First-principles data

DD-PBE0 on HSE06 geometries predicts that O-site N next to Zr-site Ge (N_O–Ge_Zr) in monoclinic ZrO2 in P2_1/c (charge 0, spin 1/2, on the O site with 3 Zr at a mean 2.09 Å, about C1 symmetry, nucleus: Zr with 6 O at 2.05 to 2.31 Å and 1 N at 2.25 Å, 2.25 Å from the atom with the most spin) (remark: this charge is never the stable one; the isotropic part lacks core polarization) has a ⁹¹Zr anisotropic hyperfine coupling constant b (A∥ = a + 2b) of 0.71 MHz.